Calculated properties

Cs₂PdAuO₄ (Amm2) was studied in r²SCAN (remark: the magnetic order is undecided), where its maximum atomic magnetic moment μ_max equals 0.30 μ_B, its saturation magnetization equals 0.06 T, its Fermi-level spin polarization magnitude equals 100 % and its energy advantage of parallel spin alignment over the best alternative arrangement equals -0.3 meV per magnetic atom.
Cs₄FeO₃ (P1̄) was studied in r2SCAN+rVV10, where its maximum atomic magnetic moment μ_max equals 3.11 μ_B, its saturation magnetization equals 0.00 T and its energy advantage of parallel spin alignment over the best alternative arrangement equals -3 meV per magnetic atom.
KGd(CO3)2 (C2/c) was studied in r²SCAN (remark: the magnetic order is undecided), where its maximum atomic magnetic moment μ_max equals 6.87 μ_B, its saturation magnetization equals 0.00 T and its energy advantage of parallel spin alignment over the best alternative arrangement equals 0.0 meV per magnetic atom.
Within r2SCAN+rVV10, SrTc2As2 (I4/mmm) (remark: the magnetic order is undecided) is found to have a maximum atomic magnetic moment μ_max of 0.79 μ_B, a saturation magnetization of 0.20 T, a Fermi-level spin polarization magnitude of 7 % and an energy advantage of parallel spin alignment over the best alternative arrangement of 1.2 meV per magnetic atom.
When Mn2SiO4 (tephroite, Pnma) is measured, the ordered moment is 4.33 μB (single crystal, for Mn, 20 K, M2 site, antiferromagnetic component, in applied magnetic field, polarized neutron diffraction). Mn2SiO4 (Fddd) was studied in HSE06, where its maximum atomic magnetic moment μ_max equals 4.15 μ_B, its saturation magnetization equals 0.00 T and its energy advantage of parallel spin alignment over the best alternative arrangement equals -42 meV per magnetic atom.
GdYS₃ (Cmcm) was studied in r2SCAN+rVV10, where its maximum atomic magnetic moment μ_max equals 6.97 μ_B, its saturation magnetization equals 0.71 T and its energy advantage of parallel spin alignment over the best alternative arrangement equals 0.0 meV per magnetic atom.
Within r²SCAN, Mn3PtBe (I4mm) (remark: the magnetic order is undecided) is found to have a maximum atomic magnetic moment μ_max of 3.85 μ_B, a saturation magnetization of 0.00 T, a Fermi-level spin polarization magnitude of 0.0 % and an energy advantage of parallel spin alignment over the best alternative arrangement of -77 meV per magnetic atom.
Within r2SCAN+rVV10, Ba₄Cr₂S₄I₅ (I4/m) is found to have a maximum atomic magnetic moment μ_max of 2.52 μ_B, a saturation magnetization of 0.00 T and an energy advantage of parallel spin alignment over the best alternative arrangement of -63 meV per magnetic atom.
Within r²SCAN, MnCrO₃ (Im3̄) is found to have a maximum atomic magnetic moment μ_max of 4.54 μ_B, a saturation magnetization of 1.08 T, a Fermi-level spin polarization magnitude of 100 % and an energy advantage of parallel spin alignment over the best alternative arrangement of -14 meV per magnetic atom.
MnTiO₄ (Pmn2₁) was studied in r2SCAN+U, where its maximum atomic magnetic moment μ_max equals 2.58 μ_B, its saturation magnetization equals 0.00 T and its energy advantage of parallel spin alignment over the best alternative arrangement equals -16 meV per magnetic atom.
Within PBE, TiVSb (P3̄m1) is found to have a maximum atomic magnetic moment μ_max of 1.58 μ_B, a saturation magnetization of 0.00 T, a Fermi-level spin polarization magnitude of 0.0 % and an energy advantage of parallel spin alignment over the best alternative arrangement of -36 meV per magnetic atom.
Li₇Al₁₂ (F4̄3m) was studied in r²SCAN, where its maximum atomic magnetic moment μ_max equals 0.08 μ_B, its saturation magnetization equals 0.02 T, its Fermi-level spin polarization magnitude equals 3 % and its energy advantage of parallel spin alignment over the best alternative arrangement equals 40.6 meV per magnetic atom.
BaSrCu₅O₈ (Pmmm) was studied in r²SCAN, where its maximum atomic magnetic moment μ_max equals 0.54 μ_B and its saturation magnetization equals 0.00 T.
MnTcF6 (Fm-3m) was studied in r2SCAN+U (remark: the magnetic order is undecided), where its maximum atomic magnetic moment μ_max equals 4.24 μ_B, its saturation magnetization equals 0.00 T and its energy advantage of parallel spin alignment over the best alternative arrangement equals -3 meV per magnetic atom.
Within r²SCAN, GaNbTe (I4/mmm) is found to have a maximum atomic magnetic moment μ_max of 0.10 μ_B, a saturation magnetization of 0.02 T and a Fermi-level spin polarization magnitude of 30 %.
Within r2SCAN+U, CsCoCl4 (F222) is found to have a maximum atomic magnetic moment μ_max of 2.84 μ_B, a saturation magnetization of 0.00 T and an energy advantage of parallel spin alignment over the best alternative arrangement of -22 meV per magnetic atom.